Compound	Symmetry	System	Method	Remark	Highest-frequency Γ mode without LO–TO splitting [cm⁻¹]
Pb3ZnS2Se2	R3m, no. 160	-	HISS	without LO-TO splitting	254
MgLaCu2	Fm-3m, no. 225	+3.6% isotropic strain within the (111) plane	PBEsol	without LO-TO splitting	246
GaB2N2P	I-4m2	-	PBEsol	without LO-TO splitting	926
BaBi2O4	C2/m	at 4.5 GPa	rVV10	without LO-TO splitting	622
Al	P6/mmm, no. 191	-	SevenNet-0 (machine-learned potential)	without LO-TO splitting	264
CuGa3Bi2Se2	P-4m2, no. 115	-	r2SCAN	without LO-TO splitting	224
GaAuBi2	R3m	-	r2SCAN	without LO-TO splitting	173
Ni3Si	Pm-3m, no. 221	sheared by +6.75% between the [110] and [001] axes	HSE06	without LO-TO splitting	357
ordered PbZnS1.5Se0.5	P3m1, no. 156	-	r2SCAN	without LO-TO splitting	309
TiMnCoSn	F-43m, no. 216	-	HSE06	without LO-TO splitting	290
Na3ScO3	Pm-3m	-	PET-OMAD-S (machine-learned potential)	without LO-TO splitting	455
Hg3Zn2Se2Te3	R3m	-	PET-OMat-S (machine-learned potential)	without LO-TO splitting	201